Computed values

At the PBEsol level, a substitutional gold impurity at the silver site (Au_{Ag}) (site 3 of 3) in tetragonal Ca2Ag4ZnAl3 (P-4m2) (1 out of 16) shows a ΔE_sub of -1.0 eV.
According to PBEsol, tetragonal BaNiRuGe2 (I-4m2) has a second-order elastic constant C33 of 69.36 GPa, a second-order elastic constant C44 of 52.36 GPa, a Poisson's ratio (Voigt–Reuss–Hill average) of 0.260, a speed of sound (longitudinal, polycrystalline) of 4.139 km/s, a polycrystalline shear wave velocity of 2.357 km/s and an elastic Debye temperature θD of 287.6 K.
At the r²SCAN+D4 level, the (100) surface of CaMg2Zn9 (C2/m) (12.7 Å film) shows a calculated band-gap energy of 0.0 eV.
According to HSE06, a (0001) slab of hexagonal PtCu3 (P6_3/mmc) (8.4 Å thick film) has a DOS within ~0.2 eV of EF of 0.251 states/eV per atom.
At the HSE06 level, neutral platinum on the molybdenum site (Pt_{Mo}) in tetragonal Ti3Mo2Pt (P4/mmm) (24-atom supercell, referenced to the pure elements) (remark: doubtful: it includes the strain energy of another functional's geometry) shows a ΔEf of -3.1 eV.
According to r2SCAN, a (010) slab of monoclinic ordered Ta0.5Nb0.5P (Pc) (9.4 Å thick film) has an ionization potential (IP) of 4.0 eV.
At the N12 level, monoclinic BaSrSn3O8 (Cm) shows a harmonic mean of the directional hole effective masses of 2.821 m0 and a Ba2Sn3O8–Sr2Sn3O8 mixing energy (C2/m endmembers as reference) of 7.039 meV/atom.
According to PBEsol, neutral copper on the zinc site (Cu_{Zn}) in rhombohedral SrIrCuZn (R3m) (32-atom supercell, referenced to the pure elements) has a ΔEf of 0.6 eV.
At the HSE06 level, a substitutional chlorine impurity at the oxygen site (Cl_{O}) (next to 2 Mn and 1 Pd) in a sheet of MnPdO4 (1 out of 24) (remark: not the ground state; doubtful) shows an electron affinity χ of 5.7 eV.
According to HSE06+D3(BJ), monoclinic HfS2 (C2/m) (remark: doubtful) has a CBM effective mass of 0.49 m0.
According to r2SCAN, a (100) film of Mg2Ru2Sn (about 10 Å thick (on the ordered crystal's own axes), with Ag for the outermost Mg) has a calculated band-gap energy of 0.0 eV.
At the HSE06 level, the (010) surface of La2Ni2Ga (C2/c) (8.2 Å film) shows a DOS within ~0.2 eV of EF of 0.553 states/eV per atom.